Simulation summary

According to vdW-DF, the Pt_{Ir} defect in YIrZn intermetallic (Cmcm, no. 63) (1 in 12) (remark: doubtful: it includes the strain energy of another functional's geometry) has a substitution energy of -0.82 eV.

According to r²SCAN+D3(BJ), InSb₃STe₅ (Cm, no. 8) has a computed smallest direct gap of 0.606 eV.